Simulation summary

With TASK, we obtain for CdSe2SiTe2Zn (C2) an excess of the minimum direct energy gap over E_g (DFT, TASK functional) of 0.00 eV. Calculations on O6SnTi2 (P-31m) with TASK yield an excess of the minimum direct energy gap over E_g (DFT, TASK functional) of 0.44 eV. With TASK, we obtain for ScHSe (P-6m2) an excess of the minimum direct energy gap over E_g (DFT, TASK functional) of 0.00 eV. Calculations on ClMoS (F-43m) with TASK yield an excess of the minimum direct energy gap over E_g (DFT, TASK functional) of 0.00 eV. Calculations on As2Cd3Ga2P2S4Si2 (Pc) with TASK yield an excess of the minimum direct energy gap over E_g (DFT, TASK functional) of 0.00 eV. Calculations on willemite-II silicon nitride with TASK yield an excess of the minimum direct energy gap over E_g (DFT, TASK functional) of 0.20 eV. Calculations on In2Se4Te (C2/m) with TASK yield an excess of the minimum direct energy gap over E_g (DFT, TASK functional) of 0.36 eV. With TASK, we obtain for InSn2SbO8 (C2/c) an excess of the minimum direct energy gap over E_g (DFT, TASK functional) of 0.00 eV. With TASK, we obtain for AlO6SbSn (P312) an excess of the minimum direct energy gap over E_g (DFT, TASK functional) of 0.03 eV. Calculations on AgGe2O12Sc2Sr2V (I4_1/acd) with TASK yield an excess of the minimum direct energy gap over E_g (DFT, TASK functional) of 0.00 eV. Calculations on ordered NaMg0.5Cd0.5P (P3m1) with TASK yield an excess of the minimum direct energy gap over E_g (DFT, TASK functional) of 0.00 eV. Calculations on PtS4Sn (R-3m) with TASK yield an excess of the minimum direct energy gap over E_g (DFT, TASK functional) of 0.49 eV. With TASK, we obtain for Ag3HgVO4 (R3m) an excess of the minimum direct energy gap over E_g (DFT, TASK functional) of 0.09 eV. Calculations on AgGaP4Si2 (I-42m) with TASK yield an excess of the minimum direct energy gap over E_g (DFT, TASK functional) of 0.41 eV. With TASK, we obtain for Ag3CuGe2Si2Te12Zn4 (P1) an excess of the minimum direct energy gap over E_g (DFT, TASK functional) of 0.03 eV. Calculations on ordered Cd0.5Zn0.5S2 (P2_1/c) with TASK yield an excess of the minimum direct energy gap over E_g (DFT, TASK functional) of 0.23 eV. With TASK, we obtain for MgS2 (Pa-3) an excess of the minimum direct energy gap over E_g (DFT, TASK functional) of 0.00 eV. With TASK, we obtain for calcium peroxide (CaO2) (P-6m2) an excess of the minimum direct energy gap over E_g (DFT, TASK functional) of 1.06 eV. Calculations on Au2BaO2 (I4_1/amd) with TASK yield an excess of the minimum direct energy gap over E_g (DFT, TASK functional) of 0.00 eV. With TASK, we obtain for WSi2As4 (P-6m2) an excess of the minimum direct energy gap over E_g (DFT, TASK functional) of 0.00 eV. With TASK, we obtain for In2Se3 (Cmc21) an excess of the minimum direct energy gap over E_g (DFT, TASK functional) of 0.30 eV. Calculations on InPSSi (Pmn2_1) with TASK yield an excess of the minimum direct energy gap over E_g (DFT, TASK functional) of 0.38 eV. With TASK, we obtain for α-ZrNCl (Pmmn) an excess of the minimum direct energy gap over E_g (DFT, TASK functional) of 0.00 eV. Calculations on La3Ti2Ge2Si2N11 (P42bc) with TASK yield an excess of the minimum direct energy gap over E_g (DFT, TASK functional) of 0.00 eV. With TASK, we obtain for InNOZn (Pca2_1) an excess of the minimum direct energy gap over E_g (DFT, TASK functional) of 0.00 eV. Calculations on Al4GeSSe3 (P1) with TASK yield an excess of the minimum direct energy gap over E_g (DFT, TASK functional) of 0.07 eV. Calculations on AlSnF5 (P212121) with TASK yield an excess of the minimum direct energy gap over E_g (DFT, TASK functional) of 0.00 eV. Calculations on AgOPTh (P4/nmm) with TASK yield an excess of the minimum direct energy gap over E_g (DFT, TASK functional) of 0.31 eV. Calculations on magnesium peroxide (MgO2) (P-6m2) with TASK yield an excess of the minimum direct energy gap over E_g (DFT, TASK functional) of 1.05 eV. Calculations on AlBGeO5 (Pnnm) with TASK yield an excess of the minimum direct energy gap over E_g (DFT, TASK functional) of 0.00 eV. Calculations on Zn(NH2)F (Pna21) with TASK yield an excess of the minimum direct energy gap over E_g (DFT, TASK functional) of 0.00 eV. With TASK, we obtain for Hf3O2S4 (Pnnm) an excess of the minimum direct energy gap over E_g (DFT, TASK functional) of 0.06 eV.